LDA+U predicts that Mn$_3$ZnF$_8$ in P2/m, No. 10 has a magnetization M of 1.25 μ_B/atom.

r2SCAN+rVV10 predicts that HfNbS$_4$ in P$\bar{3}$m1, No. 164 has a DOS within ~0.4 eV of E$_F$ of 0.329 states/eV per atom.

PBE predicts that the (1 0 0) surface plane of ordered Zr$_{0.5}$Ti$_{0.5}$Si in Pmn2$_1$, No. 31 (film thickness 5.6 Å) has a surface energy γ of 1.82 J/m^2.

LDA predicts that GaAlNP in Pmm2 (remark: doubtful) has a DOS within ~0.4 eV of E$_F$ of 0.047 states/eV per atom.

PBE+D3 gives α-tin monoxide in P4/nmm, No. 129 a DOS within ~0.2 eV of E$_F$ of 0.037 states/eV per atom.

LDA predicts that the (0 1 0) surface plane of TiSi (titanium monosilicide) in Cmmm, No. 65 (film thickness 10.5 Å) has a DOS within ~0.2 eV of E$_F$ of 0.747 states/eV per atom.

HSE06@PBE predicts that the (0001) surface plane of Si$_3$As$_3$N in P6$_3$/m, No. 176 (film thickness 3.8 Å) has an electron affinity of 3.34 eV.

MACE-MPA-0 (machine-learned potential) gives NiCoSi$_4$ in R$\bar{3}$m, No. 166 a formation enthalpy of -0.44 eV per atom.

rev-vdW-DF2 predicts that a two-dimensional structure of GeSb$_2$SeTe$_3$ in R3m, No. 160 (2-layer slab) has a nearest-neighbor distance averaged over all atoms of 2.929 angstrom, a geometric thickness (center to center of the outermost atoms) of 24.63 angstrom and an average interlayer spacing of 13.64 angstrom.

HSE06@PBE predicts that a sheet of InGaSe2 in P-3m1 (2 layers) has a calculated bandgap of 1.73 eV.

PET-MAD-S 1.6 (machine-learned potential) gives Au6Cu in R-3m an average volume per atom of 17.0 Å^3/atom.

PBE+D3(BJ) predicts that Sn$_3$Se$_4$S$_2$ in P$\bar{1}$, No. 2 has a harmonic mean of the directional hole effective masses of 0.591 m0 and an excess enthalpy over a mechanical mixture of P$\bar{3}$m1 SnS$_2$ and P$\bar{3}$m1 SnSe$_2$ of 3.101 meV/atom.